Simulation summary

| crystal | space group | functional | plasma energy [eV] | rms electron group velocity at EF [×10⁵ m/s] | ρ·λ [×10⁻¹⁶ Ω m²] | min. plasma freq. [eV] | highest plasma frequency ωp in any direction [eV] | product of resistivity and electron mean free path along the most favourable axis [×10⁻¹⁶ Ω m²] |
|---|---|---|---|---|---|---|---|---|
| HfCu4Al8 | I4/mmm | r2SCAN | 4.14 | 5.82 | 17.9 | 3.98 | 4.21 | 17.9 |
| MgRu2As2 | I4/mmm, no. 139 | r2SCAN | 3.95 | 5.69 | 18.5 | 3.76 | 4.31 | 14.8 |
| Cr3N2 | R-3c, no. 167 | r2SCAN | 2.12 | 2.25 | 26.4 | 2.00 | 2.19 | 24.7 |
| Ru2Be3 | P4/mbm, no. 127 | r2SCAN | 1.36 | 3.27 | 118 | 1.09 | 1.48 | 101 |